Computed values

We ran LAK on r2SCAN geometries on an In atom (bonded to 5 O; 2.76 Å from the defect) at interstitial H (charge +1; as a hydroxyl; nearest metals In at 2.4 Å, In at 2.8 Å, In at 2.8 Å, In at 2.9 Å and Ga at 3.0 Å) in a-InGaZnO (In:Ga:Zn = 4:1:1) (remark: such values missed their lab check, which had only other elements; a learned potential made the glass) and found that its nuclear quadrupole interaction constant C_Q(¹¹⁵In) is -198 MHz. When an In atom (bonded to 4 O; to 5 O without the defect; 2.16 Å from the defect) at an O vacancy holding two H (charge +2; as one H on metal and a hydroxyl; the missing O was bonded to 3 In and 1 Zn; nearest metals Zn at 2.1 Å, In at 2.1 Å, In at 2.2 Å, In at 2.7 Å and Zn at 2.8 Å) in amorphous In-Zn-O with In:Zn = 1:3 is calculated with r²SCAN (remark: such values missed their lab check, which had only other elements; a learned potential made the glass), the nuclear quadrupole interaction constant C_Q(¹¹⁵In) is -275 MHz and the asymmetry ηQ of the quadrupole coupling tensor is 0.46. When an In atom (with a share of the trapped electrons; neighbours O at 2.10, 2.12, 2.15 and 2.28 Å; nearest metal In at 2.87 Å; 1.85 Å from the defect) at an O vacancy (charge 0; the missing O was bonded to 3 In; nearest metals In at 1.5 Å, In at 1.9 Å, In at 2.6 Å, In at 3.0 Å and In at 3.5 Å) in a-InGaZnO (In:Ga:Zn = 10:1:1) is calculated with r²SCAN (remark: such values missed their lab check, which had only other elements; a learned potential made the glass), the nuclear quadrupole interaction constant C_Q(¹¹⁵In) is 118 MHz and the asymmetry ηQ of the quadrupole coupling tensor is 0.59. We ran HSE06 on r2SCAN geometries on an In atom (bonded to 6 O at 2.08 to 2.38 Å) in a-In2O3 (defect-free, quenched sample 3) (remark: such values missed their lab check, which had only other elements; a learned potential made the glass) and found that its nuclear quadrupole interaction constant C_Q(¹¹⁵In) is -129 MHz. When an In atom (bonded to 6 O; 2.74 Å from the defect) at interstitial H (charge -1; as a hydroxyl; nearest metals In at 2.5 Å, In at 2.7 Å, In at 2.7 Å, In at 2.7 Å and In at 2.8 Å) in amorphous In-Ga-O with In:Ga = 3:1 is calculated with LAK on r2SCAN geometries (remark: such values missed their lab check, which had only other elements; a learned potential made the glass; it may ionize in a larger cell; metals trap two of the electrons, and in HSE06 such forms are almost never as stable as charge +1), the nuclear quadrupole interaction constant C_Q(¹¹⁵In) is -357 MHz. We ran HSE06 on r2SCAN geometries on an In atom (bonded to 5 O at 2.04 to 2.19 Å) in amorphous In-Ga-Zn oxide (In:Ga:Zn = 4:2:3) (defect-free, quenched sample 2) (remark: such values missed their lab check, which had only other elements; a learned potential made the glass) and found that its nuclear quadrupole interaction constant C_Q(¹¹⁵In) is 224 MHz. We ran r²SCAN on an In atom (bonded to 5 O at 2.11 to 2.20 Å) in amorphous InGaZnO4 of low density (4.75 g/cm³) (defect-free, quenched sample 3) (remark: such values missed their lab check, which had only other elements; a learned potential made the glass) and found that its nuclear quadrupole interaction constant C_Q(¹¹⁵In) is 290 MHz and its asymmetry ηQ of the quadrupole coupling tensor is 0.64. When an In atom (bonded to 6 O; to 7 O without the defect; 2.73 Å from the defect) at interstitial H (charge +1; as a hydroxyl; nearest metals Ga at 2.5 Å, Ga at 2.7 Å, In at 2.7 Å, In at 2.7 Å and Ga at 2.8 Å) in amorphous In-Ga-O with In:Ga = 1:1 is calculated with r²SCAN (remark: such values missed their lab check, which had only other elements; a learned potential made the glass), the nuclear quadrupole interaction constant C_Q(¹¹⁵In) is -183 MHz and the asymmetry ηQ of the quadrupole coupling tensor is 0.33. We ran HSE06 on r2SCAN geometries on an In atom (bonded to 6 O; 2.66 Å from the defect) at interstitial H (charge +1; as a hydroxyl; nearest metals Zn at 2.5 Å, In at 2.5 Å, In at 2.7 Å, In at 2.7 Å and In at 2.8 Å) in amorphous In-Zn oxide (In:Zn = 1:2) (remark: such values missed their lab check, which had only other elements; a learned potential made the glass) and found that its nuclear quadrupole interaction constant C_Q(¹¹⁵In) is -122 MHz. We ran r2SCAN with semicore states on an In atom (bonded to 6 O at 2.09 to 2.26 Å) in a-InGaZnO (In:Ga:Zn = 1:1:2) (defect-free, quenched sample 2) (remark: such values missed their lab check, which had only other elements; a learned potential made the glass; the sign means little, as η is near 1) and found that its nuclear quadrupole interaction constant C_Q(¹¹⁵In) is 236 MHz. When an In atom (bonded to 4 O at 2.01 to 2.13 Å) in a-InGaZnO (In:Ga:Zn = 3:1:1) (defect-free, quenched sample 2) is calculated with r2SCAN with semicore states (remark: such values missed their lab check, which had only other elements; a learned potential made the glass), the nuclear quadrupole interaction constant C_Q(¹¹⁵In) is 203 MHz. When an In atom (with a share of the trapped electrons; neighbours O at 2.10, 2.12, 2.16 and 2.35 Å; nearest metal Ga at 2.74 Å; 1.77 Å from the defect) at an O vacancy holding one H (charge -1; as H on metal; the missing O was bonded to 1 In and 2 Ga; nearest metals Ga at 1.7 Å, In at 1.8 Å, Ga at 2.3 Å, Ga at 3.2 Å and Ga at 3.3 Å) in a-InGaZnO (In:Ga:Zn = 1:4:1) is calculated with LAK on r2SCAN geometries (remark: such values missed their lab check, which had only other elements; a learned potential made the glass; metals trap two of the electrons, and in HSE06 such forms are almost never as stable as charge +1), the nuclear quadrupole interaction constant C_Q(¹¹⁵In) is -145 MHz and the asymmetry ηQ of the quadrupole coupling tensor is 0.57. We ran LAK on r2SCAN geometries on an In atom (bonded to 6 O; to 5 O without the defect; 2.68 Å from the defect) at interstitial H (charge -1; as a hydroxyl; nearest metals Zn at 2.5 Å, Zn at 2.6 Å, In at 2.7 Å, Ga at 3.0 Å and Zn at 3.0 Å) in a-InGaZnO (In:Ga:Zn = 1:3:6) (remark: such values missed their lab check, which had only other elements; a learned potential made the glass; it may ionize in a larger cell; metals trap two of the electrons, and in HSE06 such forms are almost never as stable as charge +1; includes a lasting rearrangement of the glass) and found that its nuclear quadrupole interaction constant C_Q(¹¹⁵In) is -198 MHz. When an In atom (bonded to 6 O; 3.55 Å from the defect) at interstitial H (charge -1; as a hydroxyl; nearest metals In at 2.6 Å, In at 2.6 Å, In at 2.7 Å, Ga at 2.8 Å and In at 2.8 Å) in a-InGaZnO (In:Ga:Zn = 2:2:1) is calculated with r²SCAN (remark: such values missed their lab check, which had only other elements; a learned potential made the glass; it may ionize in a larger cell; metals trap two of the electrons, and in HSE06 such forms are almost never as stable as charge +1; the sign means little, as η is near 1), the nuclear quadrupole interaction constant C_Q(¹¹⁵In) is -160 MHz and the asymmetry ηQ of the quadrupole coupling tensor is 0.97. When an In atom (bonded to 5 O; 3.73 Å from the defect) at interstitial H (charge -1; as H on metal; nearest metals Zn at 1.6 Å, In at 2.1 Å, In at 2.3 Å, Zn at 2.6 Å and Zn at 3.1 Å) in amorphous In-Zn oxide (In:Zn = 1:1) is calculated with HSE06 on r2SCAN geometries (remark: such values missed their lab check, which had only other elements; a learned potential made the glass; usually not the lowest form at this charge; includes a lasting rearrangement of the glass), the nuclear quadrupole interaction constant C_Q(¹¹⁵In) is 228 MHz. We ran LAK on r2SCAN geometries on an In atom (bonded to 6 O; 3.99 Å from the defect) at an O vacancy holding one H (charge +1; as H on metal; the missing O was bonded to 3 In and 1 Zn; nearest metals In at 2.0 Å, Zn at 2.5 Å, In at 2.6 Å, In at 2.8 Å and In at 3.0 Å) in amorphous In-Zn-O with In:Zn = 5:1 (remark: such values missed their lab check, which had only other elements; a learned potential made the glass) and found that its nuclear quadrupole interaction constant C_Q(¹¹⁵In) is -192 MHz. We ran HSE06 on r2SCAN geometries on an In atom (bonded to 5 O and 1 H; to 6 O without the defect; 2.13 Å from the defect) at an O vacancy holding one H (charge +1; as H on metal; the missing O was bonded to 3 In; nearest metals In at 2.1 Å, In at 2.3 Å, In at 2.6 Å, In at 2.9 Å and In at 3.3 Å) in a-InGaZnO (In:Ga:Zn = 5:1:6) (remark: such values missed their lab check, which had only other elements; a learned potential made the glass; the sign means little, as η is near 1) and found that its nuclear quadrupole interaction constant C_Q(¹¹⁵In) is 307 MHz. When an In atom (bonded to 5 O; 3.68 Å from the defect) at an O vacancy (charge 0; the missing O was bonded to 1 In, 1 Ga and 1 Zn; nearest metals Ga at 1.6 Å, Zn at 1.6 Å, In at 2.0 Å, In at 3.5 Å and Ga at 3.6 Å) in a-InGaZnO (In:Ga:Zn = 2:1:2) is calculated with LAK on r2SCAN geometries (remark: such values missed their lab check, which had only other elements; a learned potential made the glass), the nuclear quadrupole interaction constant C_Q(¹¹⁵In) is -160 MHz. We ran HSE06 on r2SCAN geometries on an In atom (bonded to 5 O; to 6 O without the defect; 2.31 Å from the defect) at an O vacancy (charge 0; the missing O was bonded to 3 In; nearest metals In at 1.7 Å, In at 1.9 Å, In at 2.3 Å, In at 3.1 Å and Ga at 3.3 Å) in a-InGaZnO (In:Ga:Zn = 2:1:1) (remark: such values missed their lab check, which had only other elements; a learned potential made the glass) and found that its nuclear quadrupole interaction constant C_Q(¹¹⁵In) is 188 MHz. We ran HSE06 on r2SCAN geometries on an In atom (bonded to 6 O; 2.64 Å from the defect) at interstitial H (charge -1; as a hydroxyl; nearest metals Zn at 2.3 Å, Zn at 2.5 Å, In at 2.6 Å, In at 2.6 Å and In at 2.9 Å) in amorphous In-Ga-Zn oxide (In:Ga:Zn = 3:1:2) (remark: such values missed their lab check, which had only other elements; a learned potential made the glass; it may ionize in a larger cell; metals trap two of the electrons, and in HSE06 such forms are almost never as stable as charge +1) and found that its nuclear quadrupole interaction constant C_Q(¹¹⁵In) is 142 MHz. We ran LAK on r2SCAN geometries on an In atom (bonded to 5 O; 3.99 Å from the defect) at an O vacancy (charge 0; the missing O was bonded to 2 In, 1 Ga and 1 Zn; nearest metals In at 1.6 Å, In at 2.0 Å, Zn at 2.5 Å, Ga at 2.8 Å and Zn at 3.6 Å) in a-InGaZnO (In:Ga:Zn = 5:1:3) (remark: such values missed their lab check, which had only other elements; a learned potential made the glass) and found that its nuclear quadrupole interaction constant C_Q(¹¹⁵In) is -141 MHz. When an In atom (bonded to 5 O; 2.91 Å from the defect) at interstitial H (charge +1; as a hydroxyl; nearest metals Ga at 2.5 Å, In at 2.7 Å, Zn at 2.7 Å, In at 2.9 Å and Ga at 2.9 Å) in amorphous In-Ga-Zn oxide (In:Ga:Zn = 1:2:1) is calculated with r²SCAN (remark: such values missed their lab check, which had only other elements; a learned potential made the glass), the nuclear quadrupole interaction constant C_Q(¹¹⁵In) is 173 MHz and the asymmetry ηQ of the quadrupole coupling tensor is 0.68. We ran HSE06 on r2SCAN geometries on an In atom (bonded to 5 O at 2.04 to 2.61 Å) in a-InGaZnO (In:Ga:Zn = 1:3:2) (defect-free, quenched sample 1) (remark: such values missed their lab check, which had only other elements; a learned potential made the glass) and found that its nuclear quadrupole interaction constant C_Q(¹¹⁵In) is 278 MHz.